Within DFT-r2SCAN, calcium platinum indium oxide (Ca2PtInO6) (P21/c, no. 14) is found to have an average QTAIM charge of Ca of 1.60 e, an average QTAIM charge of Pt of 1.79 e, an average QTAIM charge of In of 1.96 e and an average QTAIM charge of O of -1.16 e.

NaLi2RhH6 (P-3m1) was studied in DFT-r2SCAN, where its NN Rh–H separation equals 1.65 angstrom, its NN Li–H separation equals 1.94 angstrom and its NN Na–H separation equals 2.32 angstrom.

Cu4MnSi2S7 (C2) was studied in DFT-r2SCAN, where its electron DOS effective mass equals 6.6 m_e, its effective conduction band density of states (300 K) equals 4.2e+20 cm^-3, its energy difference from the first conduction band to the next with the same spin equals 0.11 eV, its hole effective mass mh* equals 1.4 m_e, its mdh* equals 3.3 m_e and its effective valence band density of states (300 K) equals 1.5e+20 cm^-3.

Within DFT-HSE06, cesium sulfide (CsS3) (P-1, no. 2) is found to have a theoretical minimum direct band gap of 2.49 eV and a theoretical energy gap including spin-orbit interaction of 2.40 eV.

Within DFT-r2SCAN, lithium holmium thulium sulfide (Li4Ho3TmS8) (R-3m, no. 166) is found to have an ab-plane effective electron mass of 0.48 m_e and an electron effective mass along [001] of 0.60 m_e.

Within DFT-r2SCAN, Ba2TaO3N (Cmcm) is found to have a non-SOC r2SCAN band gap of 1.39 eV.

La2Ni5Cu5 intermetallic (Pmmm, no. 47) was studied in DFT-r2SCAN, where its CIE L* equals 81, its a* (CIELAB colour) equals 2, its b* value equals 4 and its C* equals 4.

Within r2SCAN+rVV10, Na3NpO4(OH)2·6H2O (C2/c, no. 15) is found to have a second-order elastic constant C11 of 54.1 GPa, a second-order elastic constant C12 of 21.6 GPa, a second-order elastic constant C13 of 24.6 GPa, a second-order elastic constant C22 of 59.9 GPa, a second-order elastic constant C23 of 31.1 GPa and a second-order elastic constant C33 of 64.8 GPa.

Within DFT-r2SCAN, Pd5Zn6 intermetallic (Immm, no. 71) is found to have an average QTAIM charge of Pd of -0.53 e and an average QTAIM charge of Zn of 0.44 e.

Within DFT-r2SCAN, Ti3RuPd4 intermetallic (P4/mmm, no. 123) is found to have a NN Ti–Pd separation of 2.61 angstrom and a NN Ti–Ru separation of 2.72 angstrom.

Within DFT-r2SCAN, Sr2LaPtO6 (P21/c) is found to have a Pt spin moment magnitude (with SOC) of 0.21 Bohr magnetons and a total spin magnetic moment with spin-orbit coupling of 0.57 μB per formula unit.

strontium rhodium antimonide (Sr2Rh3Sb) (P63/mmc, no. 194) was studied in DFT-r2SCAN, where its NN Rh–Sb separation equals 2.75 angstrom and its nearest-neighbour Sr–Sr distance equals 3.07 angstrom.